With HSE06 + spin-orbit coupling, we obtain for the interface of InxGa1−xN (x = 0.375) with InxGa1−xN (x = 0.3125), (10−10) orientation, at the in-plane lattice constant of In0.375Ga0.625N (remark: this method failed a lab check: barrier for holes) a hole barrier from the first layer into the second of -0.0463 eV.
With r²SCAN+rVV10 with HSE06 band edges, we obtain for P63/mmc Tm(0001) on P63mc GaN(10-10) (remark: this method failed a lab check: a barrier's change between two metals on one substrate; 4f levels left out) an electron barrier of 0.364 eV and a hole barrier of 2.84 eV.
With r²SCAN+rVV10, we obtain for a P63/mmc Co (0001)/F-43m ZnS (111)A junction (remark: this method failed a lab check: work of separation) a work of separation of 1.66 J/m².
Calculations on a film of Pm-3m RbCaF3 (100) on P63mc CdSe (10-10) with r²SCAN+rVV10 with HSE06 band edges yield a valence offset (film less substrate) of -3.73 eV and a conduction offset (film less substrate) of 3.53 eV.